Formula; Space group; Case; Functional; Remark; Result
alpha-GaN; -; P_N–Li_Ga center, charge +1, spin 1/2, about C1 symmetry, nucleus: Ga with 3 N at 1.88 to 1.90 Å, 2.94 Å from the atom with the most spin; HSE06; this charge is never the stable one; "⁶⁹Ga nuclear quadrupole coupling eQV_zz/h 93.8 MHz; electric field gradient asymmetry parameter 0.11; Voronoi spin population of the atom 0.031 electrons; net p-electron spin within the atom's projector augmented-wave sphere 0.009 electrons; d contribution to the site's PAW-sphere spin magnetisation 0.003 electrons"
β-Ga2O3; C2/m; Te_O, charge +1, spin 1/2, on the O site with 3 Ga at a mean 1.91 Å, about Cs symmetry, nucleus: Ga with 6 O at 1.94 to 2.10 Å, 4.37 Å from the atom with the most spin, mean of 2 alike; r2SCAN on HSE06 geometries; this charge is never the stable one; "⁶⁹Ga nuclear quadrupole coupling eQV_zz/h 11.1 MHz; Voronoi spin population of the atom 0.004 electrons"